Calculated properties

| Crystal | Method | Work of separation [J m⁻²] | Minimum interfacial distance [Å] | Interfacial dipole shift [eV] |
|---|---|---|---|---|
| cubic K₂O(110)/orthorhombic YF₃(010) stack | r2SCAN+rVV10 | 1.14 | 2.10 | -3.91 |